We ran DFT-r2SCAN on the potassium barium molybdenum oxide K$_2$BaMo$_2$O$_8$ (R$\bar{3}$m) and found that its volume per atom is 17.1 Å³/atom.

When In$_2$Al$_2$PBi$_3$ (R3m) is calculated with DFT-HSE06, the computed electronic band gap is 0.00 eV.